First-principles data

Calculations on trigonal Ba₂SrZr₃O₉ (P3̄m1, #164) with GGA-PBE (remark: doubtful) yield a harmonic mean of the directional hole effective masses of 1.242 mₑ.
With GGA-PBEsol, we obtain for tetragonal PZT 50/50 (Pb₂ZrTiO₆) (P4/mmm, #123) (on the lattice of Ca2ZrTiO6) a calculated lowest direct bandgap of 1.580 eV.
Calculations on trigonal InFe₂GaO₆ (P3̄m1, #164) (no spin) with r²SCAN yield a mean density of states in a window of roughly ±0.2 eV centred on EF of 0.904 states/eV per atom.
Calculations on a nanosheet of Hf₃S₂Se₂Te₂ (-1% biaxial strain in its plane) with r²SCAN yield an E_vac − EF of 4.87 eV.
Calculations on Pb2HfZrO6 (P4mm) (+0.8% biaxial strain in the (110) plane) with r²SCAN yield a strain component in the direction normal to (110) of -0.522 %.
With PET-OMat-S (machine-learned potential), we obtain for hexagonal HfVN₂ (P6̄m2, #187) (remark: without LO-TO splitting) an ω_max(Γ) of 619 cm^-1.
With EAM (force field), we obtain for orthorhombic Fe₆CoPd (Amm2, #38) a shear modulus (VRH average) of 73.10 GPa, an E_Hill of 193.3 GPa, a ν (Hill average) of 0.322, a polycrystalline longitudinal sound velocity of 5.660 km/s, an aggregate shear-wave velocity VS of 2.898 km/s and a Debye temperature derived from elastic moduli of 423.0 K.
Calculations on ZrTaNb2N4 (P-6m2) (+3% uniaxial strain along [0001], other dimensions held) with r²SCAN yield a nearest-neighbor distance averaged over all atoms of 2.232 Å, a minimum first-shell coordination distance d_min of Ta of 2.241 Å and a longest Ta bond length in the first coordination shell of 2.241 Å.
With MACE-MPA-0 (machine-learned potential), we obtain for triclinic KNa₇B₄O₁₀ (P1, #1) a bulk elastic modulus of 46 GPa.
Measurements on PbI2 (hexagonal (brucite type), P-3m1) find a density of 6.16 g/cm³. With GGA-PBE, we obtain for tetragonal lead(II) iodide (PbI₂) (P4₂/mnm, #136) a unit-cell edge length a of 7.696 Å, a cell length c of 4.863 Å, a mass per unit volume of 5.316 g/cc and a nearest-neighbor distance averaged over all atoms of 3.258 Å.
Calculations on MnMgCl2Br2 (C2/m) with r2SCAN0 yield a largest on-site spin moment of 4.557 μB.
With GGA-PBEsol, we obtain for trigonal ScInGaN₃ (P3m1, #156) (remark: without LO-TO splitting) an ω_max(Γ) of 617 cm^-1.
With PBEsol+D3(BJ), we obtain for rhombohedral InAlPAs (R3m, #160) (+2% biaxial strain in the (0001) plane) a strain energy of 8.331 meV per atom and a direction-averaged in-plane stress σip (positive for tension) of 2.811 GPa.
Calculations on orthorhombic SnSi₃C₂Ge₂ (Pmm2, #25) (-1.5% uniaxial strain along [010]) with GGA-PBE yield a cell volume per atom of 17.1 Å³/atom.
With PBE+D3(BJ), we obtain for monoclinic ordered WS₁.₂₅Se₀.₇₅ (Cm, #8) (+0.5% uniaxial strain along [001]) a calculated lowest direct bandgap of 1.177 eV.
Calculations on tetragonal HfGeSi₂O₈ (I4̄m2, #119) with GGA-PBEsol yield a heat of formation of -2.52 eV/atom.
With PET-OMat-S+D3(BJ) (machine-learned potential), we obtain for tetragonal NaScTe₂ (I4/mcm, #140) a heat of formation of -0.99 eV/atom.
With CHGNet 0.3.0 (machine-learned potential), we obtain for KLaSn2O6 (P4/mmm) an elastic modulus C44 of 57.60 GPa, a ν (Hill average) of 0.306, a polycrystalline longitudinal sound velocity of 6.103 km/s, an aggregate shear-wave velocity VS of 3.228 km/s and a Debye temperature derived from elastic moduli of 446.7 K.
Calculations on orthorhombic molybdenum monocarbide (MoC) (Cmcm, #63) with r²SCAN yield a cell volume per atom of 11.3 Å³/atom.
Calculations on a sheet of MgZnPI (+1% uniaxial strain in its plane, at right angles to a shortest lattice vector) with MACE-MPA-0+D3(BJ) (machine-learned potential) (remark: without LO-TO splitting) yield an ω_max(Γ) of 380 cm^-1.
With GW (G₀W₀@PBE), we obtain for orthorhombic rubidium niobate (RbNbO₃) (Amm2, #38) (on the lattice of KNbO3) a calculated lowest direct bandgap of 3.823 eV.
Calculations on monoclinic H₄MnO₂BrCl (Cm, #8) with PBE+U yield a magnetization M of 0.56 μ_B/atom.
Calculations on MgCu2-type SrAl₂ (Fd3̄m, #227) with revTPSS yield a cell volume per atom of 23.2 Å³/atom.
In the lab, SnS2 (P-3m1) shows a smallest direct gap of 2.88 eV (CdI2 type (C6), direct transition, optical absorption). With PBE+D3(BJ), we obtain for 2H-tin(IV) sulfide (P3̄m1, #164) a calculated lowest direct bandgap of 1.738 eV.